Computed values

compound & symmetry & case & method & remark & substitutional energy [eV] \\
\hline
fergusonite NbLuO$_{4}$ & C2/c & Se substituting for O (3-fold site), 1 in every 16 substituted & HSE06 & - & 5.46 \\
orthorhombic TaCa$_{2}$Na$_{3}$O$_{6}$ & Fddd & Cl substituting for O (site 1 of 2), 1 in every 12 substituted & r2SCAN & - & 4.10 \\
Cu2CdSnTe4 & I-42m & I substituting for Te, 1 in 16 & r²SCAN+D3(BJ)-ATM & - & 0.27 \\
tetragonal Sn$_{3}$GaPt$_{12}$ & P4/mmm & Pd substituting for Pt (site 2 of 5), 1 in every 24 substituted & r²SCAN+rVV10+SOC & doubtful: it includes the strain energy of another functional's geometry & -0.28 \\
stannite ZnCu$_{2}$GeTe$_{4}$ & - & Mg substituting for Zn, 1 in every 4 substituted & SevenNet-l3i5 (machine-learned potential) & - & -0.68 \\
Pt$_{3}$SeS$_{5}$ & - & Al substituting for Pt (next to 6 S) in a sheet, 1 in every 9 substituted & PBEsol & - & -0.71 \\
CuIn2PSe2 & I-4m2 & Zn substituting for Cu, 1 in 5 & r2SCAN & - & 0.01 \\
cubic PtTi$_{3}$ & Pm$\bar{3}$n & Mg substituting for Pt, 1 in every 8 substituted & HSE06 & doubtful: it includes the strain energy of another functional's geometry & 3.74 \\
CaAuP & P63/mmc & Si substituting for P, 1 in 8 & rVV10 & doubtful: it includes the strain energy of another functional's geometry & 0.74 \\
Na2SnF6 & P-31m & Mg substituting for Na, 1 in 6 & PBEsol & - & 0.16 \\
monoclinic HfBa$_{2}$Te$_{4}$ & P2$_{1}$/m & vanadium substituting for Hf, 1 in every 4 substituted & r²SCAN+rVV10 & - & 1.67 \\
tetragonal AgZr$_{2}$Se$_{4}$ & I4$_{1}$/amd & Sb substituting for Ag, 1 in every 4 substituted & PBEsol & - & 1.99 \\
D022 TiAl3 & I4/mmm & Zr substituting for Al (site 1 of 2), 1 in 27 & optB88-vdW & doubtful: it includes the strain energy of another functional's geometry & 0.40 \\
tetragonal SnPb$_{7}$S$_{8}$ & I4/mmm & Ag substituting for Pb (site 1 of 2), 1 in every 14 substituted & r2SCAN & doubtful & 1.36 \\
tetragonal InCd$_{2}$AgSe$_{4}$ & I$\bar{4}$2m & Au substituting for Ag, 1 in every 4 substituted & HSE06 & - & 0.65 \\
tetragonal Mo$_{2}$Ta$_{3}$ & I4/mmm & Mn substituting for Mo, 1 in every 10 substituted & PET-OMat-S (machine-learned potential) & - & 0.00 \\